Calculated properties

| Formula | Space group | Case | Functional | Static dielectric constant |
|---|---|---|---|---|
| AlCl3 | C2/m | -2.25% biaxial strain in the (001) plane, other dimensions held | PBE+D3(BJ) | 5.6 |